First-principles data

- α-cristobalite SiO₂(101) surface with 4.9 single silanols/nm², etch step (*O)GeF3 + HF(g) → *OH + GeF4(g) (HF breaking the last Ge-O back bond; once the site has reacted with 2 HF; Ge in place of the reacting Si atom; the site also has a dative bond to *OH), A_cell = 1.63 nm²: rev-vdW-DF2//r2SCAN+rVV10 (remark: not checked against measurements; the reference surface relaxed to a lower form) adsorption energy before reaction (negative if bound) -0.50 eV, reaction energy (from the separated reactants to the separated products) 0.15 eV, reaction energy (from the separated reactants to the separated products, at the best site found) 0.11 eV
- H-terminated Si(111) (one H per surface Si atom), etch step (*Si)GeH2Cl + HCl(g) → *SiH + GeH2Cl2(g) (HCl breaking the last Ge-Si back bond), A_cell = 1.15 nm²: r2SCAN+rVV10 (remark: not checked against measurements) adsorption energy before reaction (negative if bound) -0.26 eV, reaction energy (from the separated reactants to the separated products) -0.17 eV, reaction energy (from the separated reactants to the adsorbed products, before desorption) -0.39 eV, desorption energy of the gaseous product 0.22 eV